Calculated properties

compound; system; functional; a_iso(¹⁴N) [MHz]; axial part b of the ¹⁴N hyperfine interaction (A∥ = a_iso + 2b) [MHz]; e²Qq/h (¹⁴N) [MHz]; spin density integrated over the atom's Voronoi cell [electrons]
beta-Si3N4; B substitutional on Si paired with a C substitutional on Si, charge +1, spin 1, about Cs symmetry, nucleus: N with 3 Si at 1.70 to 1.73 Å, 2.59 Å from the atom with the most spin; DD-PBE0 on HSE06 geometries; 3.43; 2.33; -2.02; 0.076